A 2D sheet of lead monoxide (PbO) (+0.75% equibiaxial in-plane strain) was studied in PBE0, where its computed E_g^dir equals 4.043 eV. the tantalum niobium oxide TaNbO₅ (space group #11) (biaxial ε_∥ = -3%, (001) plane) was studied in PBE0@PBE, where its computed E_g^dir equals 4.892 eV. GaBN₂ (space group #156) was studied in GW (G0W0@PBE), where its computed E_g^dir equals 4.782 eV. Within DFT-PBE, the scandium indium aluminum nitride Sc₂In₃AlN₆ (space group #69) ([010], [001] shear strain component = +1.5%) is found to have a computed E_g^dir of 1.029 eV.